{"formula": "bare ruthenium(0001)", "case": "bis(ethylcyclopentadienyl)ruthenium adsorbed on a full inhibitor layer of trichloro(propyl)silane (bound by Si(nPr)Cl3 → SiC3H7Cl* + 2 Cl*; 1.3 per nm²), less one molecule per cell,, 1.57 nm² cell", "xc": "r²SCAN+rVV10", "shortest C–Ru distance between the molecule and the surface (C in the molecule, Ru in the surface) [Å]": 2.14, "shortest Ru–Ru distance between the molecule and the surface [Å]": 2.45, "z-position of the precursor Ru relative to the top heavy atom of the undisturbed layer [Å]": -1.3, "Q_Bader(adsorbate) [e]": -0.33}